Compound  Symmetry  Method  Result
Mo6Fe3NiN2  P21  r²SCAN  Fermi-level DOS projected onto Mo 4d orbitals (per eV per Mo atom) 0.55; Fermi-level DOS projected onto Fe 3d orbitals (per eV per Fe atom) 0.79; Fermi-level DOS projected onto Ni 3d orbitals (per eV per Ni atom) 0.55; Fermi-level DOS projected onto N 2p orbitals (per eV per N atom) 0.068
Ag4SF2  P21/m  r²SCAN  Fermi-level DOS projected onto Ag 4d orbitals (per eV per Ag atom) 0.009; Fermi-level DOS projected onto S 3p orbitals (per eV per S atom) 0.050; Fermi-level DOS projected onto F 2p orbitals (per eV per F atom) 0.002
CuNi5S8  F-43m  r²SCAN  Fermi-level DOS projected onto Cu 3d orbitals (per eV per Cu atom) 0.30; Fermi-level DOS projected onto Ni 3d orbitals (per eV per Ni atom) 0.51; Fermi-level DOS projected onto S 3p orbitals (per eV per S atom) 0.44
Fe3Al8  C2/c  r²SCAN  Fermi-level DOS projected onto Fe 3d orbitals (per eV per Fe atom) 0.49; Fermi-level DOS projected onto Al 3p orbitals (per eV per Al atom) 0.12
Ba3Ag2Ge2  C2/m  r²SCAN  Fermi-level DOS projected onto Ba 5d orbitals (per eV per Ba atom) 0.57; Fermi-level DOS projected onto Ag 4d orbitals (per eV per Ag atom) 0.045; Fermi-level DOS projected onto Ge 4s orbitals (per eV per Ge atom) 0.020; Fermi-level DOS projected onto Ge 4p orbitals (per eV per Ge atom) 0.97
Pd8AgSn2  Immm  r²SCAN  Fermi-level DOS projected onto Pd 4d orbitals (per eV per Pd atom) 0.23; Fermi-level DOS projected onto Ag 4d orbitals (per eV per Ag atom) 0.093; Fermi-level DOS projected onto Sn 5s orbitals (per eV per Sn atom) 0.087; Fermi-level DOS projected onto Sn 5p orbitals (per eV per Sn atom) 0.35
La6Cu2Zn  Immm  r²SCAN  Fermi-level DOS projected onto La 5d orbitals (per eV per La atom) 1.27; Fermi-level DOS projected onto La 4f orbitals (per eV per La atom) 0.13; Fermi-level DOS projected onto Cu 3d orbitals (per eV per Cu atom) 0.099; Fermi-level DOS projected onto Zn 3d orbitals (per eV per Zn atom) 0.017
VFeCo2  R-3m  r²SCAN  Fermi-level DOS projected onto V 3d orbitals (per eV per V atom) 0.50; Fermi-level DOS projected onto Fe 3d orbitals (per eV per Fe atom) 0.65; Fermi-level DOS projected onto Co 3d orbitals (per eV per Co atom) 0.81